crystal, symmetry, system, functional, chroma C*, share of sunlight that a flat surface absorbs [%], share of daylight that a film 10 nm thick passes [%], width of the hyperbolic range of photon energy [eV]
YRuAsO, P4/nmm, "wavelength: 633, thickness: 10", DFT-PBEsol, 10, 58, 23, 0.30
LuHfSbTe, R3m, "wavelength: 800, thickness: 10", DFT-PBEsol, 8, 48, 38, 0.00